Simulation summary

low-density amorphous structure of InGaZnO₄ at 5.24 grams per cubic centimetre, O atom (bonded to 2 In and 1 Ga at 1.89 to 2.21 Å), quenched sample no. 2, free of defects; LAK on r²SCAN geometries (remark: such values missed their lab check; a learned potential made the glass); quadrupole coupling C_Q of ¹⁷O: 5.94 MHz